Computed values

Task: estimate the r2SCAN+U result for Sr2NiMoO6 (I4/m).
Answer: crystallographic density Dx 5.80 g/cm^3